DFT results

Ca-Rh-In compound Ca₂Rh₂In (C2/c) by r2SCAN meta-GGA => absorptive part of the interband relative permittivity at 3 eV 10, absorptive part of the interband relative permittivity at 5 eV 3.6
Sr-Au-Sn compound Sr₆AuSn₂ (P2₁/c) by r2SCAN meta-GGA => mean Bader atomic volume of strontium 29.6 Å³, mean Bader atomic volume of gold 47.8 Å³, mean Bader atomic volume of tin 70.8 Å³
HgZnSn₂Sb₄ (mercury zinc tin antimonide) (I4̄) by r²SCAN+rVV10 => C16 0.1 GPa
La-Zn-Ga compound La₅Zn₂Ga₅ (C2/m) by r2SCAN meta-GGA => minimum Zn–Ga interatomic distance 2.58 angstrom, nearest-neighbour Ga–Ga distance 2.62 angstrom, minimum La–Zn interatomic distance 3.12 angstrom, minimum La–Ga interatomic distance 3.13 angstrom
UNpBr₆ (uranium neptunium bromide) (C2/m) by r²SCAN+rVV10 => occupation n_6d per U atom 1.7, occupation n_5f per U atom 3.3, occupied U 5f band centre relative to the VBM -0.10 eV, occupation n_6d per Np atom 1.7, occupation n_5f per Np atom 4.2, occupied Np 5f band centre relative to the VBM -1.20 eV
Pd-Cu-Au compound Pd₂CuAu₂ (C2/m) by r2SCAN meta-GGA => size of the Cu NMR quadrupolar coupling CQ 6.16 MHz, highest Cu NQR frequency 3.08 MHz
Ca2Ir3PtGe4 (P-4m2) by r2SCAN meta-GGA => DOS at the Fermi level (SOC included) 0.50 per eV per atom
Y₂Sc₂Si₂C (I4/mmm) by r2SCAN meta-GGA => minimum Sc–C interatomic distance 2.19 angstrom, minimum Y–C interatomic distance 2.49 angstrom, minimum Sc–Si interatomic distance 2.96 angstrom
K₃AgCo₂F₉ (potassium silver cobalt fluoride) (C2/m) by r²SCAN+U => minimum Co–F interatomic distance 1.97 angstrom, minimum Ag–F interatomic distance 2.13 angstrom, minimum K–F interatomic distance 2.79 angstrom
Ba₂AlGe (barium aluminum germanide) (P2₁/m) by r2SCAN meta-GGA => size of the Ge NMR quadrupolar coupling CQ 11.6 MHz, highest Ge NQR frequency 1.85 MHz
Cu₄Si (copper silicide) (I4/m) by r2SCAN meta-GGA => volume-normalised absorption cross-section of a small spherical particle in water over 400–700 nm 23 μm²/μm³, volume-normalised absorption cross-section of a small spherical particle in water over 700–1350 nm 2.1 μm²/μm³
Ir₁₂In₂Si₇ (iridium indium silicide) (P6̄) by r2SCAN meta-GGA => absorptive part of the interband relative permittivity at 3 eV 18, absorptive part of the interband relative permittivity at 5 eV 9.9
Sr-Pt-Ga compound Sr₃Pt₃Ga₈ (Immm) by r2SCAN meta-GGA => Sr 4d partial density of states at the Fermi level per eV per Sr atom 0.19, Pt 5d partial density of states at the Fermi level per eV per Pt atom 0.14, Ga 4s partial density of states at the Fermi level per eV per Ga atom 0.028, Ga 4p partial density of states at the Fermi level per eV per Ga atom 0.22
Ni₂CrV₃(PO₄)₆ (P1) by HSE06 hybrid DFT => size of the largest magnetic moment inside any chromium atomic sphere 2.41 μ_B, size of the largest magnetic moment inside any nickel atomic sphere 1.78 μ_B, size of the largest magnetic moment inside any vanadium atomic sphere 1.50 μ_B
Co₃(P₂O₇)₂ (P1̄) by r²SCAN+U => shear modulus G 28.3 GPa, modulus of elasticity in tension 66.7 GPa, ν 0.18, density ρ 3.31 g/cm3, bulk modulus 10.8 GPa, universal anisotropy factor AU 10
Sr₂CeO₄ (strontium cerium oxide) (Pbam) by r2SCAN meta-GGA => pressure derivative of the band gap 9.1 meV/GPa, theoretical V(dE_g/dV) -0.92 eV, theoretical slope of the minimum direct gap vs. ln(V/V0) -1.21 eV, bulk modulus 102 GPa